DFT results

crystal; space group; method; result
Ti2FeB2; P4/mbm; r²SCAN; "Vzz at the B nucleus 0.14 ×10²¹ V/m²; quadrupole asymmetry parameter for boron 0.39; unsigned quadrupole coupling constant (QCC) of B 0.137 MHz; B NQR frequency ν_NQR (highest line) 0.070 MHz"
GdCrBr6; C2; r2SCAN+U+rVV10; "Vzz at the Gd nucleus 5.64 ×10²¹ V/m²; quadrupole asymmetry parameter for gadolinium 0.34; unsigned quadrupole coupling constant (QCC) of Gd 173 MHz; Gd NQR frequency ν_NQR (highest line) 88.3 MHz; Vzz at the Cr nucleus -0.61 ×10²¹ V/m²; quadrupole asymmetry parameter for chromium 0.46"
InRh2Mg2; Immm; r²SCAN; "Vzz at the In nucleus 25.6 ×10²¹ V/m²; quadrupole asymmetry parameter for indium 0.75; unsigned quadrupole coupling constant (QCC) of In 478 MHz; In NQR frequency ν_NQR (highest line) 75.9 MHz"
Cs2AgNbS4; Fddd; r2SCAN+rVV10; "Vzz at the Cs nucleus 2.20 ×10²¹ V/m²; quadrupole asymmetry parameter for cesium 0.24; unsigned quadrupole coupling constant (QCC) of Cs 0.182 MHz; Cs NQR frequency ν_NQR (highest line) 0.039 MHz; Vzz at the Ag nucleus -5.00 ×10²¹ V/m²; quadrupole asymmetry parameter for silver 0.19"
Y4PdCu3; Pmm2; r²SCAN; "Vzz at the Pd nucleus -8.30 ×10²¹ V/m²; quadrupole asymmetry parameter for palladium 0.23; unsigned quadrupole coupling constant (QCC) of Pd 132 MHz; Pd NQR frequency ν_NQR (highest line) 39.3 MHz"
pseudocubic Si3P4; P-43m; r²SCAN; "Vzz at the Si nucleus -0.186 ×10²¹ V/m²; quadrupole asymmetry parameter for silicon 0.00; Vzz at the P nucleus -5.98 ×10²¹ V/m²; quadrupole asymmetry parameter for phosphorus 0.00"
Zn4Au2La; Cmmm; r²SCAN; "Vzz at the La nucleus 8.51 ×10²¹ V/m²; quadrupole asymmetry parameter for lanthanum 0.24; unsigned quadrupole coupling constant (QCC) of La 42.4 MHz; La NQR frequency ν_NQR (highest line) 9.03 MHz"
Cr2ScRbO8; P-3m1; r²SCAN; "Vzz at the Rb nucleus -3.22 ×10²¹ V/m²; quadrupole asymmetry parameter for rubidium 0.00; unsigned quadrupole coupling constant (QCC) of Rb 10.4 MHz; Rb NQR frequency ν_NQR (highest line) 5.19 MHz; Vzz at the Sc nucleus -1.09 ×10²¹ V/m²; quadrupole asymmetry parameter for scandium 0.00"
Sn2Rh3; P-3m1; r²SCAN; "Vzz at the Sn nucleus 5.63 ×10²¹ V/m²; quadrupole asymmetry parameter for tin 0.00"
SnLiF3; R3m; r²SCAN; "Vzz at the F nucleus 5.70 ×10²¹ V/m²; quadrupole asymmetry parameter for fluorine 0.13"
Pt6RhLa2B; R-3m; r²SCAN; "Vzz at the La nucleus 5.16 ×10²¹ V/m²; quadrupole asymmetry parameter for lanthanum 0.00; unsigned quadrupole coupling constant (QCC) of La 25.7 MHz; La NQR frequency ν_NQR (highest line) 5.51 MHz; Vzz at the Rh nucleus -8.50 ×10²¹ V/m²; quadrupole asymmetry parameter for rhodium 0.00"
PaZrBr5; P21/m; r2SCAN+rVV10; "Vzz at the Zr nucleus 8.69 ×10²¹ V/m²; quadrupole asymmetry parameter for zirconium 0.57; unsigned quadrupole coupling constant (QCC) of Zr 37.0 MHz; Zr NQR frequency ν_NQR (highest line) 10.5 MHz"
ZnPd3Y4; Pmm2; r²SCAN; "Vzz at the Zn nucleus 4.46 ×10²¹ V/m²; quadrupole asymmetry parameter for zinc 0.35; unsigned quadrupole coupling constant (QCC) of Zn 13.2 MHz; Zn NQR frequency ν_NQR (highest line) 3.86 MHz"
Rb2TiAt6; Fm-3m; r2SCAN+rVV10; "Vzz at the Rb nucleus 0.00 ×10²¹ V/m²; Vzz at the Ti nucleus 0.00 ×10²¹ V/m²; Vzz at the At nucleus 64.4 ×10²¹ V/m²; quadrupole asymmetry parameter for astatine 0.00"
CaRb4Cl6; R-3c; r2SCAN+rVV10; "Vzz at the Ca nucleus -0.038 ×10²¹ V/m²; quadrupole asymmetry parameter for calcium 0.00; unsigned quadrupole coupling constant (QCC) of Ca 0.038 MHz; Ca NQR frequency ν_NQR (highest line) 0.008 MHz; Vzz at the Cl nucleus 1.71 ×10²¹ V/m²; quadrupole asymmetry parameter for chlorine 0.69"
Rb3Ag2F9; P-3m1; r²SCAN; "Vzz at the Ag nucleus 0.28 ×10²¹ V/m²; quadrupole asymmetry parameter for silver 0.00"
CaCu3Zn2; P6/mmm; r²SCAN; "Vzz at the Ca nucleus 1.87 ×10²¹ V/m²; quadrupole asymmetry parameter for calcium 0.00; unsigned quadrupole coupling constant (QCC) of Ca 1.85 MHz; Ca NQR frequency ν_NQR (highest line) 0.395 MHz; Vzz at the Cu nucleus 3.87 ×10²¹ V/m²; quadrupole asymmetry parameter for copper 0.47"
Au3AgCa3; Imm2; r²SCAN; "Vzz at the Ag nucleus 8.56 ×10²¹ V/m²; quadrupole asymmetry parameter for silver 0.69"
Al2Ir3Y; P6/mmm; r²SCAN; "Vzz at the Y nucleus 4.26 ×10²¹ V/m²; quadrupole asymmetry parameter for yttrium 0.00; Vzz at the Al nucleus -3.00 ×10²¹ V/m²; quadrupole asymmetry parameter for aluminum 0.00; unsigned quadrupole coupling constant (QCC) of Al 10.6 MHz; Al NQR frequency ν_NQR (highest line) 3.19 MHz"
Zr2ScY; Amm2; r²SCAN; "Vzz at the Y nucleus 1.27 ×10²¹ V/m²; quadrupole asymmetry parameter for yttrium 0.79; Vzz at the Sc nucleus 1.08 ×10²¹ V/m²; quadrupole asymmetry parameter for scandium 0.70; unsigned quadrupole coupling constant (QCC) of Sc 5.76 MHz; Sc NQR frequency ν_NQR (highest line) 1.17 MHz"
Co4SrAs12; Im-3; r²SCAN; "Vzz at the Sr nucleus 0.00 ×10²¹ V/m²; Vzz at the Co nucleus -1.27 ×10²¹ V/m²; quadrupole asymmetry parameter for cobalt 0.00; unsigned quadrupole coupling constant (QCC) of Co 12.9 MHz; Co NQR frequency ν_NQR (highest line) 2.76 MHz; Vzz at the As nucleus -12.3 ×10²¹ V/m²"
C6H3ClF3NO; P21/c; r2SCAN+rVV10; "Vzz at the O nucleus -13.5 ×10²¹ V/m²; quadrupole asymmetry parameter for oxygen 0.57; unsigned quadrupole coupling constant (QCC) of O 8.34 MHz; O NQR frequency ν_NQR (highest line) 2.37 MHz; Vzz at the N nucleus -3.70 ×10²¹ V/m²; quadrupole asymmetry parameter for nitrogen 0.81"
manganese monosilicide (MnSi); P21/c; r²SCAN; "Vzz at the Mn nucleus 2.79 ×10²¹ V/m²; quadrupole asymmetry parameter for manganese 0.54; unsigned quadrupole coupling constant (QCC) of Mn 22.3 MHz; Mn NQR frequency ν_NQR (highest line) 6.35 MHz; Vzz at the Si nucleus 2.20 ×10²¹ V/m²; quadrupole asymmetry parameter for silicon 0.47"
BaAcGaS4; P21/m; r2SCAN+rVV10; "Vzz at the Ba nucleus -4.53 ×10²¹ V/m²; quadrupole asymmetry parameter for barium 0.67; unsigned quadrupole coupling constant (QCC) of Ba 25.9 MHz; Ba NQR frequency ν_NQR (highest line) 13.9 MHz; Vzz at the Ga nucleus -1.56 ×10²¹ V/m²; quadrupole asymmetry parameter for gallium 0.86"